{"compound": "sulfur at a Σ3 (112)[1-10] symmetrical tilt grain boundary in face-centered cubic rhodium", "system": "1.41 solute atoms per nm²", "method": "r2SCAN meta-GGA", "remark": "this method missed its lab check", "impurity segregation energy at its preferred segregation site, relative to its preferred site in bulk rhodium (negative if bound) [eV]": -1.24}